According to ωB97M-V/C-PCM//B3LYP-D4, the aqueous cleavage of the Sn-O bond of Sn(OH)3-OGa(OH)2(H2O) (a cluster model of an oxide of In, Ga, Zn or Sn, such as IGZO or ITO) by water (model with 3 extra explicit waters, bond hydrolysis in pure water) (remark: this method missed its lab check; the metal has fewer neighbors than in many solids, so may react far more easily than its film; the metal may hold too few waters; ωB97M-V's barriers on metals are below measured ones; forms with a further bridge, which can be much lower, were left out) has a free energy of activation ΔG_act (25 °C, max. rise from reactants or any prior minimum) of 43.6 kJ mol⁻¹ and a log10 k (Eyring, per bond, k in s⁻¹, 25 °C, pure water) of 5.2.
According to ωB97M-V/SMD//B3LYP-D4, the aqueous cleavage of the Si-C bond of Si(OH)3-C≡CH (a cluster model of a low-k film, as made or after a plasma) by F⁻ (with 3 extra explicit water molecules and 1 M etchant, via an associative route) (remark: this method missed its lab check; B3LYP-D4 and ωB97M-V disagree, so the saddle may be misplaced) has a free energy of activation ΔG_act (25 °C, max. rise from reactants or any prior minimum) of 47.2 kJ mol⁻¹, a log10 of the pseudo-first-order Eyring rate constant per bond in s⁻¹ at 25 °C and 1 mol/L etchant of 4.5 and an Eyring log(k_2/M⁻¹ s⁻¹) per bond at 25 °C and infinite dilution of 4.5.
According to PBE0-D3(BJ)/SMD//B3LYP-D4, the aqueous cleavage of the Si-H bond of Si(GeH3)3-H (a cluster model of SiGe) by HF (3 further explicit waters, etchant at 1 mol/L, associative path) (remark: this method missed its lab check) has a free energy of activation ΔG_act (25 °C, max. rise from reactants or any prior minimum) of 84.9 kJ mol⁻¹ and a log10 of the pseudo-first-order Eyring rate constant per bond in s⁻¹ at 25 °C and 1 mol/L etchant of -2.1.
According to PBE0-D3(BJ)/SMD//B3LYP-D4, aqueous Si–O bond cleavage by H2O, assisted by NH3, in the low-k organosilicate model cluster Si(CH3)3-OSiH3 (3 extra explicit H2O, [etchant] = 1 M, direct route, no adduct) (remark: this method missed its lab check) has a free energy of activation ΔG_act (25 °C, max. rise from reactants or any prior minimum) of 96.6 kJ mol⁻¹ and a log10 of the pseudo-first-order Eyring rate constant per bond in s⁻¹ at 25 °C and 1 mol/L etchant of -4.1.
According to r2SCAN-D4/SMD//B3LYP-D4, the aqueous oxidation of the Si-H bond of SiH(SiH3)2-H (a cluster model of silicon) by Br2 (3 further explicit waters, etchant at 1 mol/L, one-step oxidation) (remark: this method missed its lab check; rough, as its top isn't a saddle) has a free energy of activation ΔG_act (25 °C, max. rise from reactants or any prior minimum) of 38.5 kJ mol⁻¹ and a log10 of the pseudo-first-order Eyring rate constant per bond in s⁻¹ at 25 °C and 1 mol/L etchant of 6.1.
According to r2SCAN-D4/SMD//B3LYP-D4, the aqueous cleavage of the Si-O bond of Si(OH)3-OAl(OH)3⁻ (a cluster model of a silicate of Al) by F⁻ (3 further explicit waters, etchant at 1 mol/L, an alternative to the lowest path found, associative path) (remark: this method missed its lab check; continuum solvation is poor at so high a charge; the metal has fewer neighbors than in many solids, so may react far more easily than its film; the metal may hold too few waters; forms with a further bridge, which can be much lower, were left out) has a free energy of activation ΔG_act (25 °C, max. rise from reactants or any prior minimum) of 89.4 kJ mol⁻¹.
At the LC-ωPBE-D3(BJ)/SMD//B3LYP-D4 level, the aqueous cleavage of the Si-O bond of SiF3-OB(OH)3⁻ (a cluster model of borosilicate glass) by water (microsolvated by 3 additional waters, in pure water, associative channel) (remark: this method missed its lab check; rough, as its top isn't a saddle) shows a free energy of activation ΔG_act (25 °C, max. rise from reactants or any prior minimum) of 30.7 kJ mol⁻¹ and a log10 k (Eyring, per bond, k in s⁻¹, 25 °C, pure water) of 7.4.
According to PBE0-D3(BJ)/SMD//B3LYP-D4, the SiON wet-etch step in which F⁻ cleaves the Si-N bond of the model cluster Si(OSiH3)3-NHSiH3 in water (with 3 extra explicit water molecules and 1 M etchant, via an associative route) (remark: this method missed its lab check; ωB97M-V's Si-N barriers are far below those from measured etch rates) has a free energy of activation ΔG_act (25 °C, max. rise from reactants or any prior minimum) of 79.4 kJ mol⁻¹ and a log10 of the pseudo-first-order Eyring rate constant per bond in s⁻¹ at 25 °C and 1 mol/L etchant of -1.1.
According to PBE0-D3(BJ)/SMD//B3LYP-D4, the aqueous cleavage of the Sn-O bond of Sn(OH)3-OZn(OH)(H2O)2 (a cluster model of an oxide of In, Ga, Zn or Sn, such as IGZO or ITO) by HCl (3 further explicit waters, etchant at 1 mol/L, its parts already together, an alternative to the lowest path found, a path on which the metal first binds the new group) (remark: this method missed its lab check; the metal has fewer neighbors than in many solids, so may react far more easily than its film; the metal may hold too few waters; ωB97M-V's barriers on metals are below measured ones; forms with a further bridge, which can be much lower, were left out) has a free energy of activation ΔG_act (25 °C, max. rise from reactants or any prior minimum) of 50.5 kJ mol⁻¹.
According to ωB97M-V/SMD//B3LYP-D4, the aqueous cleavage of the Sn-O bond of Sn(CH3)(OH)2-OSn(OH)2CH3 (a cluster model of a tin-oxo resist) by oxalic acid (extra explicit H2O: 3, etchant: 1 mol/L, path: alternative to lowest found, mechanism: metal binds incoming group first) (remark: this method missed its lab check; rough, as a constrained structure stands in for a saddle; the metal has fewer neighbors than in many solids, so may react far more easily than its film; the metal may hold too few waters; ωB97M-V's barriers on metals are below measured ones; forms with a further bridge, which can be much lower, were left out) has a free energy of activation ΔG_act (25 °C, max. rise from reactants or any prior minimum) of 32.2 kJ mol⁻¹.
According to r2SCAN-D4/SMD//B3LYP-D4, aqueous-phase scission of the titanium–oxygen bond in Ti(OH)2F-OTi(OH)3 (a molecular model for TiO2) by the OH⁻ ion (3 extra explicit H2O, [etchant] = 1 M, hydrolysis pathway) (remark: this method missed its lab check; the metal has fewer neighbors than in many solids, so may react far more easily than its film; the metal may hold too few waters; ωB97M-V's barriers on metals are below measured ones; forms with a further bridge, which can be much lower, were left out) has a free energy of activation ΔG_act (25 °C, max. rise from reactants or any prior minimum) of 43.1 kJ mol⁻¹ and a log10 of the pseudo-first-order Eyring rate constant per bond in s⁻¹ at 25 °C and 1 mol/L etchant of 5.2.
According to r2SCAN-D4/SMD//B3LYP-D4, bond-breaking attack by aqueous H2O2, whose O–O bond stays intact, on the Y–O bond of the Y-silicate model cluster Y(OH)2(H2O)–OSi(OH)3 (with 3 extra explicit water molecules and 1 M etchant, route where the new group first attaches to the metal) (remark: this method missed its lab check; the metal has fewer neighbors than in many solids, so may react far more easily than its film; the metal may hold too few waters; ωB97M-V's barriers on metals are below measured ones; forms with a further bridge, which can be much lower, were left out) has an activation free energy at 25 °C (largest rise from the reactants or any earlier minimum, on or off the pathway) of 52.5 kJ mol⁻¹ and a log10 of the pseudo-first-order Eyring rate constant per bond in s⁻¹ at 25 °C and 1 mol/L etchant of 3.6.